In2Al2SbPAs2 (Pm) by PW91 (remark: doubtful: it includes the strain energy of another functional's geometry) → enthalpy of mixing ΔH_mix from the Pmn21 end members InAlPAs and InAlSbAs 14.88 meV atom⁻¹